DFT results

| crystal | symmetry | case | functional | remark | vacuum work function [eV] | measured |
|---|---|---|---|---|---|---|
| CaMn2P2 | P-3m1 | (11-20) surface, 5.6 Å film | DFT-PBE | - | 3.09 | - |
| hcp La | P63/mmc | (0001) surface, 18.2 Å film | r2SCAN+D3(BJ) | - | 3.21 | La (α, hexagonal, P63/mmc): work function 3.5 eV |
| rhombohedral graphite (carbon) | - | 2D sheet, 1-layer-thick film | rSCAN | - | 4.37 | C (graphene): work function 4.5 eV (monolayer, neutral graphene) |
| ZnBi | Pbca, orthorhombic | (001) facet, 12.3-Å-thick slab | DFT-r2SCAN | - | 4.16 | - |
| rock-salt hafnium nitride | Fm3̄m, cubic | (001) facet, 9.0-Å-thick slab | DFT-r2SCAN | - | 2.19 | HfN (Fm-3m): work function 3.7 eV |
| epsilon-Ag₃Sn | - | (100) facet, 9.8-Å-thick slab | DFT-PBE | - | 4.44 | - |
| MoPb₂ | P6₂22, hexagonal | (0001) facet, 10.1-Å-thick slab | DFT (LDA) | - | 3.99 | - |
| ordered Ta₀.₅Nb₀.₅C | P3̄m1, trigonal | (101̄0) facet, 10.8-Å-thick slab | DFT-PBE | - | 4.69 | - |
| C49 titanium disilicide | Cmcm, orthorhombic | (001) facet, 3.6-Å-thick slab | DFT (LDA) | - | 4.51 | TiSi2 (Fddd): work function 3.95 eV |
| Janus PtSSe | P3m1, trigonal | 2D sheet, 5L | DFT-PBE | - | 4.35 | - |
| Nb3Te4 | P63/m | (0001) surface, 7.3 Å film | DFT-PBE | - | 4.41 | - |
| PdNiSi₂ | Pmn2₁, orthorhombic | (100) facet, 5.1-Å-thick slab | DFT-PBE | - | 4.40 | - |
| WC-type molybdenum monocarbide | - | (112̄0) facet, 5.8-Å-thick slab | DFT-PBEsol | - | 4.10 | MoC (phase not stated): work function 3.8 eV |
| δ′-Ti2N | I41/amd | (001) surface, 8.8 Å film | DFT-PBE | - | 3.53 | - |
| PdAu | R3̄m, rhombohedral | (112̄0) facet, 7.2-Å-thick slab | DFT-PBE | - | 4.91 | - |
| GaTaTe₄ | P2/m, monoclinic | 2D sheet, 1-layer-thick film | PBE+D3(BJ) | - | 4.77 | - |
| FeCo₂ | - | (0001)-oriented film, ≈12-Å-thick layer, film plane {111} in the underlying cubic frame, outermost Co exchanged for Pt | DFT-PBE | - | 5.12 | - |
| Hf₄NbC₅ | I4/mmm, tetragonal | (110) facet, 4.6-Å-thick slab | rev-vdW-DF2 | - | 3.48 | - |
| GaSe | - | neutral Ga vacancy in a sheet, 32-atom cell | DFT-r2SCAN | doubtful | 5.76 | - |
| B2 IrAl | Pm-3m | (110) surface, 6.3 Å film | DFT (LDA) | - | 5.25 | - |
| CoWP | Pnma, orthorhombic | (001) facet, 10.1-Å-thick slab | DFT-PBE | - | 4.34 | - |
| Hf₃S₂Se₂Te₂ | - | bismuth-for-tellurium substitution (BiTe) in a sheet, 1 of 6 replaced | DFT-PBEsol | - | 5.08 | - |
| fcc platinum | - | (111) facet, 20.6-Å-thick slab | PBE+rVV10L | - | 5.77 | work function 5.7 eV (single crystal, (111) face, photoemission) |
| RuNi | - | (100)-oriented film, approximately 8 Å thick, {111} in cubic notation | DFT-PBE | - | 5.15 | - |